Crystal & Symmetry & System & Method & Result \\
\hline
WSeTe & Pm & 2D sheet, 1 ML & r²SCAN+D3(BJ) & mean distance to the nearest neighbour 2.594 Å; height between the outermost atoms 3.645 Å; lattice constant a 3.422 Å; lattice constant b 5.914 Å \\
Hf3C2N & I4/mmm & (001) surface, 6.9 Å film & DFT (PBEsol) & mean distance to the nearest neighbour 2.232 Å; distance between the film's outermost nuclei 4.574 Å; shortest distance between two atoms 2.177 Å \\
L21 MnCo2Ge & - & (110) face, 4.0 Å thick film & DFT (PBEsol) & mean distance to the nearest neighbour 2.387 Å; distance between the film's outermost nuclei 2.252 Å; shortest distance between two atoms 2.379 Å \\
HfNi & - & (010) surface slab, thickness of about 15 Å, with substitution of the outermost Hf by Ti & DFT (PBEsol) & mean distance to the nearest neighbour 2.551 Å; height between the outermost atoms 11.95 Å; distance from a replaced site to the nearest atom of the rest of the film 2.466 Å \\
Au3Cu & - & (111) surface slab, thickness of about 9 Å, with substitution of the outermost Au by Mg & DFT (PBEsol) & mean distance to the nearest neighbour 2.726 Å; height between the outermost atoms 7.031 Å; distance from a replaced site to the nearest atom of the rest of the film 2.816 Å \\
BaMg2 & P63/mmc & (10-10) surface, 17.0 Å film & r2SCAN meta-GGA & mean distance to the nearest neighbour 3.339 Å; distance between the film's outermost nuclei 15.45 Å; shortest distance between two atoms 3.061 Å \\
CdBrI & P3m1 & 2D sheet, 4 monolayers & PBE+D3(BJ) & mean distance to the nearest neighbour 2.881 Å; height between the outermost atoms 23.08 Å; mean spacing of the layers 6.588 Å \\
Ta2CSe & Imm2 & (010) face, 4.8 Å thick film & DFT (PBEsol) & mean distance to the nearest neighbour 2.257 Å; distance between the film's outermost nuclei 3.570 Å; shortest distance between two atoms 2.062 Å \\
MoGaAs & I4mm & (100) surface, 6.6 Å film & DFT (PBEsol) & mean distance to the nearest neighbour 2.609 Å; distance between the film's outermost nuclei 5.141 Å; shortest distance between two atoms 2.531 Å \\
alpha-PbF2 & Pnma & (001) face, 3.9 Å thick film & DFT (PBE) & mean distance to the nearest neighbour 2.323 Å; distance between the film's outermost nuclei 2.163 Å; shortest distance between two atoms 2.280 Å \\
ordered In0.5Ga0.5Sb & P3m1 & (11-20) face, 9.1 Å thick film & DFT (PBE) & mean distance to the nearest neighbour 2.724 Å; distance between the film's outermost nuclei 7.624 Å; shortest distance between two atoms 2.656 Å \\
sudburyite (PdSb) & - & (10-10) face, 3.6 Å thick film & DFT (PBE) & mean distance to the nearest neighbour 2.690 Å; distance between the film's outermost nuclei 1.931 Å; shortest distance between two atoms 2.690 Å \\
InScO3 & R3c & (11-20) face, 8.1 Å thick film & DFT (PBEsol) & mean distance to the nearest neighbour 2.040 Å; distance between the film's outermost nuclei 7.302 Å; shortest distance between two atoms 1.907 Å \\
Cu2AlN2I & I-4m2 & (100) face, 5.7 Å thick film & DFT (PBE) & mean distance to the nearest neighbour 2.079 Å; distance between the film's outermost nuclei 4.062 Å; shortest distance between two atoms 1.894 Å \\
ordered Hg0.5Zn0.5Se & P3m1 & (11-20) face, 6.2 Å thick film & r2SCAN meta-GGA & mean distance to the nearest neighbour 2.462 Å; distance between the film's outermost nuclei 4.702 Å; shortest distance between two atoms 2.384 Å \\
ordered W0.5Mo0.5N & P3m1 & (11-20) face, 7.3 Å thick film & DFT (PBE) & mean distance to the nearest neighbour 1.991 Å; distance between the film's outermost nuclei 6.241 Å; shortest distance between two atoms 1.934 Å \\
Ti3CN2 & P2_1/m & (100) face, 5.2 Å thick film & DFT (PBE) & mean distance to the nearest neighbour 1.935 Å; distance between the film's outermost nuclei 4.000 Å; shortest distance between two atoms 1.900 Å \\
TiGaSb & Fdd2 & (100) surface, 6.6 Å film & DFT (PBEsol) & mean distance to the nearest neighbour 2.668 Å; distance between the film's outermost nuclei 5.613 Å; shortest distance between two atoms 2.603 Å \\
CoAgAl2 & P4/mmm & (110) face, 8.2 Å thick film & DFT (PBE) & mean distance to the nearest neighbour 2.520 Å; distance between the film's outermost nuclei 6.295 Å; shortest distance between two atoms 2.353 Å \\
PdTe2 & P-3m1 & (10-10) face, 7.1 Å thick film & DFT (PBE) & mean distance to the nearest neighbour 2.677 Å; distance between the film's outermost nuclei 5.526 Å; shortest distance between two atoms 2.675 Å \\
Hf4AgCu & C2/m & (100) surface, 22.7 Å film & DFT (PBEsol) & mean distance to the nearest neighbour 2.845 Å; distance between the film's outermost nuclei 20.55 Å; shortest distance between two atoms 2.756 Å \\
D019 MoCo3 & P6_3/mmc & (10-10) face, 4.4 Å thick film & DFT (PBE) & mean distance to the nearest neighbour 2.441 Å; distance between the film's outermost nuclei 2.664 Å; shortest distance between two atoms 2.440 Å \\
In2NP & Pmc21 & (110) surface, 13.3 Å film & DFT (PBEsol) & mean distance to the nearest neighbour 2.223 Å; distance between the film's outermost nuclei 12.02 Å; shortest distance between two atoms 2.030 Å \\
Cs2TiBrICl4 & I4mm & (100) surface, 7.4 Å film & DFT-LDA & mean distance to the nearest neighbour 2.628 Å; distance between the film's outermost nuclei 6.829 Å; shortest distance between two atoms 2.270 Å \\